Calculated properties

Task: estimate the HSE06 result for a Mg_Al-Si_Al pair in theta-Al2O3 (C2/m, no. 12) (most stable geometry for each charge state) (remark: the supercell may bias an open shell's anisotropy; not checked against measurements).
Answer: lowest diagonal component of the elastic dipole tensor in its principal axes, for charge state +1 and a Fermi level at the valence band edge (positive if it swells the crystal) 0.9 eV, middle of the three eigenvalues of the elastic dipole P, charge state q = +1, Fermi level pinned at the VBM, P > 0 for expansion 6.0 eV and maximum eigenvalue of the elastic dipole tensor Pij for q = +1 and EF = E_VBM (positive = expansive) 8.7 eV

Task: estimate the r2SCAN result for an Al_Ge-S_Ge pair in diamond-cubic Ge (Fd-3m, no. 227) (most stable geometry for each charge state).
Answer: lowest diagonal component of the elastic dipole tensor in its principal axes, for charge state -1 and a Fermi level at the valence band edge (positive if it swells the crystal) -3.4 eV, middle of the three eigenvalues of the elastic dipole P, charge state q = -1, Fermi level pinned at the VBM, P > 0 for expansion -1.7 eV and maximum eigenvalue of the elastic dipole tensor Pij for q = -1 and EF = E_VBM (positive = expansive) 10.6 eV

Task: estimate the HSE06 result for an Au_Si-In_Si pair in Si-I (most stable geometry for each charge state).
Answer: lowest diagonal component of the elastic dipole tensor in its principal axes, for charge state +1 and a Fermi level at the valence band edge (positive if it swells the crystal) 3.7 eV, middle of the three eigenvalues of the elastic dipole P, charge state q = +1, Fermi level pinned at the VBM, P > 0 for expansion 7.2 eV and maximum eigenvalue of the elastic dipole tensor Pij for q = +1 and EF = E_VBM (positive = expansive) 15.4 eV

Task: estimate the r2SCAN result for Hf on Al's site next to a vacancy of N in wurtzite AlN (P63mc) (in its lowest form at each charge) (remark: not checked against measurements).
Answer: P_min (q = 0), lowest principal value of the elastic dipole tensor Pij (P > 0 for expansion) 3.9 eV, middle principal value of the elastic dipole tensor Pij at q = 0 (positive = expands the crystal) 7.2 eV and largest principal value of the elastic dipole tensor in charge state 0 (positive for lattice expansion) 11.6 eV

Q: What does HSE06 give for N on O's site next to N on O's site in HfO2 (Pca21) (in its lowest form at each charge) (remark: the spin is unsure; not checked against measurements)?
A: The lowest diagonal component of the elastic dipole tensor in its principal axes, for charge state +2 and a Fermi level at the valence band edge (positive if it swells the crystal) is 5.0 eV, the middle of the three eigenvalues of the elastic dipole P, charge state q = +2, Fermi level pinned at the VBM, P > 0 for expansion is 9.9 eV and the maximum eigenvalue of the elastic dipole tensor Pij for q = +2 and EF = E_VBM (positive = expansive) is 17.5 eV.

Task: estimate the DD-r2SCAN result for As on Si's site next to Mg on Si's site in 4H-SiC (P63mc) (in its lowest form at each charge) (remark: not checked against measurements).
Answer: lowest diagonal component of the elastic dipole tensor in its principal axes, for charge state -1 and a Fermi level at the valence band edge (positive if it swells the crystal) 12.8 eV, middle of the three eigenvalues of the elastic dipole P, charge state q = -1, Fermi level pinned at the VBM, P > 0 for expansion 13.3 eV and maximum eigenvalue of the elastic dipole tensor Pij for q = -1 and EF = E_VBM (positive = expansive) 15.3 eV

Task: estimate the HSE06 result for a Fe_Ga-P_N pair in wurtzite GaN (P63mc, no. 186) (most stable geometry for each charge state) (remark: not checked against measurements).
Answer: lowest diagonal component of the elastic dipole tensor in its principal axes, for charge state +1 and a Fermi level at the valence band edge (positive if it swells the crystal) 8.3 eV, middle of the three eigenvalues of the elastic dipole P, charge state q = +1, Fermi level pinned at the VBM, P > 0 for expansion 20.5 eV and maximum eigenvalue of the elastic dipole tensor Pij for q = +1 and EF = E_VBM (positive = expansive) 20.5 eV

Q: What does r2SCAN give for F on O's site next to a vacancy of O in monoclinic ZrO2 (P21/c) (in the lowest form on its migration path) (remark: a rival form or path lies close; not checked against measurements)?
A: The lowest diagonal component of the elastic dipole tensor in its principal axes, for charge state +1 and a Fermi level at the valence band edge (positive if it swells the crystal) is -3.8 eV, the middle of the three eigenvalues of the elastic dipole P, charge state q = +1, Fermi level pinned at the VBM, P > 0 for expansion is -1.0 eV and the maximum eigenvalue of the elastic dipole tensor Pij for q = +1 and EF = E_VBM (positive = expansive) is 1.9 eV.

Task: estimate the HSE06 result for a v_Te-v_Te pair in cubic ZnTe (most stable geometry for each charge state) (remark: the pair may not be bound; not checked against measurements).
Answer: lowest diagonal component of the elastic dipole tensor in its principal axes, for charge state +4 and a Fermi level at the valence band edge (positive if it swells the crystal) 20.6 eV, middle of the three eigenvalues of the elastic dipole P, charge state q = +4, Fermi level pinned at the VBM, P > 0 for expansion 21.7 eV and maximum eigenvalue of the elastic dipole tensor Pij for q = +4 and EF = E_VBM (positive = expansive) 21.8 eV

Q: What does r2SCAN give for a Sr_Hf-Ta_Hf pair in ordered Hf0.5Zr0.5O2 (Pc, no. 7) (ordered alloy, lowest-energy configuration for each charge state) (remark: the spin is unsure; the pair may not be bound; not checked against measurements)?
A: The lowest diagonal component of the elastic dipole tensor in its principal axes, for charge state -3 and a Fermi level at the valence band edge (positive if it swells the crystal) is 12.0 eV, the middle of the three eigenvalues of the elastic dipole P, charge state q = -3, Fermi level pinned at the VBM, P > 0 for expansion is 19.9 eV and the maximum eigenvalue of the elastic dipole tensor Pij for q = -3 and EF = E_VBM (positive = expansive) is 32.6 eV.

Q: What does DD-r2SCAN give for a N_As-Sn_Ga pair in zincblende GaAs (most stable geometry for each charge state)?
A: The P_min (q = 0), lowest principal value of the elastic dipole tensor Pij (P > 0 for expansion) is -8.9 eV, the middle principal value of the elastic dipole tensor Pij at q = 0 (positive = expands the crystal) is -8.9 eV and the largest principal value of the elastic dipole tensor in charge state 0 (positive for lattice expansion) is -1.1 eV.

Q: What does HSE06 give for an Al_Ge-Sb_Ge pair in rutile GeO2 (P42/mnm, no. 136) (most stable geometry for each charge state) (remark: not checked against measurements)?
A: The P_min (q = 0), lowest principal value of the elastic dipole tensor Pij (P > 0 for expansion) is 6.4 eV, the middle principal value of the elastic dipole tensor Pij at q = 0 (positive = expands the crystal) is 9.6 eV and the largest principal value of the elastic dipole tensor in charge state 0 (positive for lattice expansion) is 11.5 eV.

Q: What does r2SCAN give for a S_O-v_O pair in HfSiO4 (I41/amd, no. 141) (at the global minimum of its migration energy profile) (remark: not checked against measurements)?
A: The lowest diagonal component of the elastic dipole tensor in its principal axes, for charge state +2 and a Fermi level at the valence band edge (positive if it swells the crystal) is 3.3 eV, the middle of the three eigenvalues of the elastic dipole P, charge state q = +2, Fermi level pinned at the VBM, P > 0 for expansion is 13.4 eV and the maximum eigenvalue of the elastic dipole tensor Pij for q = +2 and EF = E_VBM (positive = expansive) is 21.6 eV.

Task: estimate the HSEsol result for a Hf_La-O_i pair in hexagonal La2O3 (most stable geometry for each charge state) (remark: not checked against measurements).
Answer: lowest diagonal component of the elastic dipole tensor in its principal axes, for charge state +1 and a Fermi level at the valence band edge (positive if it swells the crystal) -4.0 eV, middle of the three eigenvalues of the elastic dipole P, charge state q = +1, Fermi level pinned at the VBM, P > 0 for expansion -0.9 eV and maximum eigenvalue of the elastic dipole tensor Pij for q = +1 and EF = E_VBM (positive = expansive) 8.7 eV

Q: What does HSE06 give for a S_O-Na_i pair in alpha-quartz SiO2 (P3221, no. 154) (most stable geometry for each charge state) (remark: depends on the cell's size; not checked against measurements)?
A: The lowest diagonal component of the elastic dipole tensor in its principal axes, for charge state -1 and a Fermi level at the valence band edge (positive if it swells the crystal) is 2.3 eV, the middle of the three eigenvalues of the elastic dipole P, charge state q = -1, Fermi level pinned at the VBM, P > 0 for expansion is 7.8 eV and the maximum eigenvalue of the elastic dipole tensor Pij for q = -1 and EF = E_VBM (positive = expansive) is 16.0 eV.

Task: estimate the HSEsol result for an Al_Sn-Ta_Sn pair in rutile SnO2 (P42/mnm, no. 136) (most stable geometry for each charge state) (remark: not checked against measurements).
Answer: P_min (q = 0), lowest principal value of the elastic dipole tensor Pij (P > 0 for expansion) -18.8 eV, middle principal value of the elastic dipole tensor Pij at q = 0 (positive = expands the crystal) -13.9 eV and largest principal value of the elastic dipole tensor in charge state 0 (positive for lattice expansion) -9.9 eV